First-principles data

According to r2SCAN meta-GGA, Ba4LaRu3O12 (R-3m, No. 166) (remark: not the ground state) has a lattice constant a of 5.937 Å and a lattice constant c of 29.86 Å.
At the r2SCAN meta-GGA level, neutral Sn_i in AuSn5Sb4 (I4/mmm, No. 139) (30-atom supercell, referenced to the pure elements) (remark: doubtful: a reported test of magnetic order or of stability may not show what is said of it) shows a defect formation energy of 0.44 eV.
At the r2SCAN-L level, Sn_Al (site 1 of 3) in FeAl6 (Cmcm, No. 63) (1/24 substitution) shows a density of states within about 0.4 eV of the Fermi level of 0.345 states/eV per atom.
At the r2SCAN+D3(BJ) level, Cu2MoCl6 (R-3, No. 148) shows an energy of formation of -0.92 eV/atom.